First-principles data

crystal, system, method, remark, Gibbs energy barrier at 25 °C (largest rise from the reactants or any minimum reached first) [kJ/mol], "log10 of the Eyring rate per bond in s⁻¹ (25 °C, 1 mol/L of etchant)"
HF-mediated Si–N bond cleavage in the Si(OH)3-NH2 cluster model of SiN_x in water, "1 M etchant, 4 more waters treated explicitly, associative channel", ωB97M-V/SMD//B3LYP-D4, this method missed its lab check; ωB97M-V's Si-N barriers are far below those from measured etch rates, 15.7, 10.0
Si-H bond cleavage in SiH(GeH3)2-H (SiGe cluster model) by aqueous NH2O⁻, "1 M etchant, 3 more waters treated explicitly, associative channel", r2SCAN-D4/SMD//B3LYP-D4, this method missed its lab check, 64.9, 1.4